First-principles data

When BaNi2Ga2 (space group I4/mmm, no. 139) is calculated with r2SCAN+rVV10, the mean atomic volume is 18.9 Å3/atom.
We ran PBEsol on Ti6GaC (space group R-3) and found that its mean atomic volume is 15.1 Å3/atom.
We ran r²SCAN on Zr4MoGa3 (space group I4/mcm, no. 140) and found that its mean atomic volume is 18.7 Å3/atom.
We ran SevenNet-l3i5 (machine-learned potential) on V3Mo2Al (space group P4/mmm, no. 123) and found that its mean atomic volume is 14.6 Å3/atom.